Calculated properties

compound, space group, system, method, remark, result
hydroxylated MgO(111) (13.1 bridging OH/nm²), -, "C atom (in C5H7O2, which has no bond to the surface; bonded to O and 2 C; one of 2 alike) of reacted acetylacetone (enol) (split into C5H7O2 (with no bond to the surface) and H (on O)), coverage 1.09 per nm²", r2SCAN on r2SCAN+rVV10 geometries, other products may be lower, C Bader charge (ground state) 0.81 e
bare Rh(111), -, "C atom (in CH3; bonded to 3 H, and to 2 Rh of the surface) of the adsorbed product of the step OMe* → O* + CH3* (earlier: OMe is adsorbed alone), coverage 1.01 per nm²", r2SCAN on r2SCAN+rVV10 geometries, the product may have lower forms, "C Bader charge (ground state) -0.23 e; QTAIM charge of C in the presence of the core hole, including the hole's charge -1.10 e; Bader electron gain ΔN of the adsorbate in response to core ionization (overestimates the transferred charge) 0.73"
hydroxylated m-HfO2(-111) with terminal and bridging OH coverages of 2.3 and 2.3 nm⁻², -, "C atom (in C12H30N4W; bonded to 3 H and N; C-N 1.47 Å; one of 3 alike) of reacted W(NtBu)2(NMe2)2 (turned into C12H31N4OW (with OH from the slab, on Hf and O)), coverage 0.57 per nm²", r2SCAN on r2SCAN+rVV10 geometries, other products may be lower, "C Bader charge (ground state) 0.33 e; QTAIM charge of C in the presence of the core hole, including the hole's charge -0.80 e; Bader electron gain ΔN of the adsorbate in response to core ionization (overestimates the transferred charge) 0.14; peak-to-peak variation of the initial-state carbon 1s shift among like atoms 0.49 eV"
pristine (010) facet of β-phase Ga2O3, -, "C atom (in C6H16NSi; bonded to H, N and 2 C; C-N 1.52 Å, C-C 1.53 Å) of reacted SiH3(NiPr2) (split into C6H16NSi (on Ga and O) and H (on Ga)), coverage 0.73 per nm²", r2SCAN on r2SCAN+rVV10 geometries, "the surface is metastable, as it has a lower form; other products may be lower", "C Bader charge (ground state) 0.30 e; QTAIM charge of C in the presence of the core hole, including the hole's charge -0.76 e; Bader electron gain ΔN of the adsorbate in response to core ionization (overestimates the transferred charge) 0.18"
4H-SiC, P6_3mc, "Ga_Si–Va_C pair, 4H polytype, charge -1, on the C site with 4 Si at 1.89 Å and the Si site with 4 C at 1.89 to 1.90 Å, atom: C with 3 Si at 1.85 to 1.89 Å and 1 Ga at 2.08 Å, 2.1 Å from the defect", r2SCAN, the vacancy's electrons may be shared out unevenly, net Bader charge on C in the ground state -2.51 e; defect-induced change in the Bader charge on carbon 0.26 e
bare α-Al2O3(0001), -, "C atom (bonded to 3 H and C; one of 2 alike) of intact adsorbed HNEt2, coverage 0.73 per nm²", r2SCAN on r2SCAN+rVV10 geometries, -, "C Bader charge (ground state) 0.02 e; QTAIM charge of C in the presence of the core hole, including the hole's charge -1.12 e; Bader electron gain ΔN of the adsorbate in response to core ionization (overestimates the transferred charge) 0.07; peak-to-peak variation of the initial-state carbon 1s shift among like atoms 0.05 eV"
adsorbate-free Cu(111), -, "C atom (in C2H5; bonded to 3 H and C; one of 2 alike) of the adsorbed product of the step ZnEt* → Zn* + Et* (earlier: ZnEt2 dissociates at its bond to Et), coverage 1.14 per nm²", r2SCAN on r2SCAN+rVV10 geometries, the product may have lower forms, "C Bader charge (ground state) -0.03 e; QTAIM charge of C in the presence of the core hole, including the hole's charge -1.11 e; Bader electron gain ΔN of the adsorbate in response to core ionization (overestimates the transferred charge) 0.59; peak-to-peak variation of the initial-state carbon 1s shift among like atoms 0.05 eV"
bare monoclinic-phase ZrO2 (-111) substrate, -, "C atom (bonded to 3 H and C; one of 4 alike) of intact adsorbed Si(OEt)4, coverage 0.75 per nm²", r2SCAN on r2SCAN+rVV10 geometries, -, "C Bader charge (ground state) 0.05 e; QTAIM charge of C in the presence of the core hole, including the hole's charge -1.08 e; Bader electron gain ΔN of the adsorbate in response to core ionization (overestimates the transferred charge) 0.11; peak-to-peak variation of the initial-state carbon 1s shift among like atoms 0.14 eV"
Si2N2O, Cmc21, "C on N's site next to C on N's site, charge +2, atom: C with 1 C at 1.42 Å and 2 Si at 1.75 to 1.86 Å, part of the defect", r2SCAN, -, net Bader charge on C in the ground state -1.25 e
hydroxylated cubic bixbyite Y2O3(111) (3.1 bridging OH/nm²), -, "C atom (in C5H7O2; bonded to O and 2 C; one of 2 alike) of reacted acetylacetone (enol) (split into C5H7O2 (on Y) and H (on O)), coverage 0.52 per nm²", r2SCAN on r2SCAN+rVV10 geometries, other products may be lower, C Bader charge (ground state) 0.78 e
"Mo(110)-(2×1)-O (θ = 1/2, 3-fold hollow sites)", -, "C atom (in C11H19O2; bonded to O and 2 C; one of 2 alike) of reacted 2,2,6,6-tetramethyl-3,5-heptanedione (enol) (split into C11H19O2 (on Mo) and H (on O)), coverage 0.55 per nm²", r2SCAN on r2SCAN+rVV10 geometries, other products may be lower, "C Bader charge (ground state) 0.67 e; QTAIM charge of C in the presence of the core hole, including the hole's charge -0.47 e; Bader electron gain ΔN of the adsorbate in response to core ionization (overestimates the transferred charge) 1.06"
"hydroxylated hexagonal La2O3(0001), with 10.0 OH per nm²", -, "C atom (in C6H6N; bonded to N and 2 C) of the adsorbed product of the step OH* + aniline → NHPh* + H2O, coverage 0.83 per nm²", r2SCAN on r2SCAN+rVV10 geometries, "one of several forms of this termination; the surface is metastable, as it has a lower form; the product may have lower forms; a little less sure, as it converged slowly", "QTAIM charge of C in the presence of the core hole, including the hole's charge -0.80 e; Bader electron gain ΔN of the adsorbate in response to core ionization (overestimates the transferred charge) 0.15"